Computed values

1. MoPt3(110) surface [Pmmm], film thickness 6.8 Å: HSEsol electronic density of states near the Fermi level (within about 0.2 eV) 0.592 states/eV per atom
2. MnAl4, (110) thin film, ≈9-Å-thick layer, film plane {210} in the underlying cubic frame, outermost Al exchanged for In: PBEsol electronic density of states near the Fermi level (within about 0.2 eV) 0.598 states/eV per atom, spin polarization near the Fermi level -7.83 %, maximum local spin moment 1.688 μB
3. Y2IrSi2, (100) thin film, slab thickness of about 13 Å, surface indexed in the ordered cell: PBEsol electronic density of states near the Fermi level (within about 0.2 eV) 0.635 states/eV per atom
4. V4N3(100) surface [I4/mmm], film thickness 10.1 Å: HISS electronic density of states near the Fermi level (within about 0.2 eV) 0.313 states/eV per atom
5. CaCu2O3(100) surface [Pmmn], film thickness 6.1 Å: SG4 electronic density of states near the Fermi level (within about 0.2 eV) 0.737 states/eV per atom
6. Co3Ni [Pmmn]: mBEEF electronic density of states near the Fermi level (within about 0.2 eV) 0.551 states/eV per atom, spin polarization near the Fermi level -56.21 %, maximum local spin moment 1.848 μB
7. Pd3Al(101) surface [I4/mcm], film thickness 6.7 Å: r2SCAN+SOC electronic density of states near the Fermi level (within about 0.2 eV) 0.371 states/eV per atom
8. Fe3Sn(111) surface [Pm-3m], film thickness 8.6 Å: PBEsol (remark: doubtful) electronic density of states near the Fermi level (within about 0.2 eV) 0.733 states/eV per atom, spin polarization near the Fermi level -28.73 %
9. AuInSn(110) surface [F-43m], film thickness 9.3 Å: HSEsol+SOC electronic density of states near the Fermi level (within about 0.2 eV) 0.269 states/eV per atom
10. ScV2(110) surface [I4/mmm], film thickness 11.2 Å: PBEsol electronic density of states near the Fermi level (within about 0.2 eV) 1.312 states/eV per atom
11. ScRu2Bi, (110) thin film, about 9 Å thick, with iron in place of the outermost ruthenium: HSE06 electronic density of states near the Fermi level (within about 0.2 eV) 0.377 states/eV per atom, spin polarization near the Fermi level -34.65 %, maximum local spin moment 3.074 μB
12. ordered Ta0.5Nb1.5C(010) surface [Pmn2_1], film thickness 10.9 Å: SG4 electronic density of states near the Fermi level (within about 0.2 eV) 0.670 states/eV per atom
13. Mn2Pd6Ag [C2/m]: r2SCAN (remark: not the ground state) electronic density of states near the Fermi level (within about 0.2 eV) 0.460 states/eV per atom, spin polarization near the Fermi level -20.72 %, maximum local spin moment 4.329 μB
14. Y2Au [Pnma], (001) surface, 13.3 Å film: HISS electronic density of states near the Fermi level (within about 0.2 eV) 0.681 states/eV per atom
15. VPd [P4/mmm]: PBEsol electronic density of states near the Fermi level (within about 0.2 eV) 0.922 states/eV per atom, average Fermi velocity 3.866 10⁵ m/s, modulus of rigidity (Hill average) 107.9 GPa, aggregate Young's modulus Y (VRH) 278.6 GPa, C11 440.7 GPa, C12 71.37 GPa
16. CuZnBi(110) surface [F-43m], film thickness 6.6 Å: r2SCAN+SOC electronic density of states near the Fermi level (within about 0.2 eV) 0.261 states/eV per atom
17. Ni3Bi2Te2, (001) thin film, slab thickness of about 12 Å, surface indexed in the ordered cell: PBEsol electronic density of states near the Fermi level (within about 0.2 eV) 0.622 states/eV per atom
18. Hf3TiPd2 [P4mm]: r2SCAN electronic density of states near the Fermi level (within about 0.2 eV) 0.604 states/eV per atom
19. CdSn4Se5, (001) thin film, ~15 Å slab cut parallel to the {100} planes of the cubic parent structure: r2SCAN electronic density of states near the Fermi level (within about 0.2 eV) 0.111 states/eV per atom
20. TiAl3, (111) thin film, about 9 Å thick, with platinum in place of the outermost aluminum: PBEsol electronic density of states near the Fermi level (within about 0.2 eV) 0.704 states/eV per atom
21. YB6(110) surface [Pm-3m], film thickness 14.4 Å: HISS electronic density of states near the Fermi level (within about 0.2 eV) 0.133 states/eV per atom
22. EuCo2P2 [I4/mmm], (100) surface, 7.6 Å film: r2SCAN electronic density of states near the Fermi level (within about 0.2 eV) 0.823 states/eV per atom, spin polarization near the Fermi level 58.39 %, maximum local spin moment 6.852 μB
23. MnCr2TeO8 [Cmmm], (010) surface, 9.6 Å film: MS0 (remark: not the ground state) electronic density of states near the Fermi level (within about 0.2 eV) 0.093 states/eV per atom, spin polarization near the Fermi level 97.43 %, maximum local spin moment 3.087 μB
24. La3PdSn3Ge2 [P-62m], (10-10) surface, 19.8 Å film: PBEsol (remark: doubtful: the cells may differ in a second way, such as a distortion that only some of them made, so their differences needn't come from the stated change) electronic density of states near the Fermi level (within about 0.2 eV) 0.509 states/eV per atom
25. Cu5Al4(110) surface [I4/mmm], film thickness 11.1 Å: r2SCAN electronic density of states near the Fermi level (within about 0.2 eV) 0.386 states/eV per atom
26. IrNi4, (100) film, about 8 Å thick ({310} on the underlying cubic axes), with Fe for the outermost Ni: HSE06 electronic density of states near the Fermi level (within about 0.2 eV) 0.302 states/eV per atom, spin polarization near the Fermi level -25.08 %, maximum local spin moment 3.521 μB
27. CaZn2AlSi(010) surface [Imm2], film thickness 12.3 Å: r2SCAN+D3(BJ) (remark: doubtful) electronic density of states near the Fermi level (within about 0.2 eV) 0.293 states/eV per atom
28. Sr3Al2Ge2(010) surface [Immm], film thickness 9.6 Å: r2SCAN+rVV10 electronic density of states near the Fermi level (within about 0.2 eV) 0.478 states/eV per atom
29. Zr2Co2Al [P4/mbm]: r2SCAN electronic density of states near the Fermi level (within about 0.2 eV) 0.924 states/eV per atom
30. NiCuAl4 [P-3m1], (10-10) surface, 9.8 Å film: MS0 electronic density of states near the Fermi level (within about 0.2 eV) 0.395 states/eV per atom
31. Fe4Rh5Zn [P4/mmm]: HISS electronic density of states near the Fermi level (within about 0.2 eV) 0.206 states/eV per atom, spin polarization near the Fermi level -17.17 %, maximum local spin moment 3.754 μB
32. hcp Sn(10-11) surface, film thickness 10.2 Å: HSE06 electronic density of states near the Fermi level (within about 0.2 eV) 0.521 states/eV per atom